Simulation summary

Crystal & Symmetry & System & Method & Cleavage energy E$_{cl}$ [J m⁻²] \\
\hline
Ge$_5$SiP$_6$ & Cm & two-dimensional crystal, 1 monolayer & PBE+D3(BJ) & 0.47 \\
SnPbI$_4$ & P2/m & two-dimensional crystal, thickness of 2 layers & PBE+D3(BJ) & 0.21 \\
ordered W$_{0.5}$Mo$_{0.5}$S$_2$ & C2/m & two-dimensional crystal, thickness of 2 layers & PBE+D3(BJ) & 0.56 \\
beta-gallium(II) selenide & - & two-dimensional crystal, 1 monolayer & r2SCAN+D3(BJ) & 0.25 \\
Hf3TiS8 & P2/m & sheet, 1 layer & PBE+D3(BJ) & 0.42 \\
Ga$_5$InSe$_6$ & Cm & two-dimensional crystal, 1 monolayer & r2SCAN+D3(BJ) & 0.26 \\
SbAsO$_4$ & P2$_1$/m & two-dimensional crystal, 1 monolayer & SevenNet-0+D3(BJ) (machine-learned potential) & 0.47 \\
SnHfS$_2$Se$_2$ & Pm & two-dimensional crystal, thickness of 2 layers & PBE+D3(BJ) & 0.37 \\
SnPbBr$_6$ & R3 & two-dimensional crystal, thickness of 2 layers & PET-OMAD-S+D3(BJ) (machine-learned potential) & 0.29 \\
yttrium oxyiodide & P4/nmm & two-dimensional crystal, thickness of 2 layers & vdW-DF-C09 & 0.34 \\
ordered In$_{0.5}$Ga$_{0.5}$Se & P3m1 & two-dimensional crystal, thickness of 3 layers & r2SCAN+D3(BJ) & 0.26 \\
TiZrHfSe$_6$ & R3 & two-dimensional crystal, thickness of 2 layers & PBE+D3(BJ) & 0.49 \\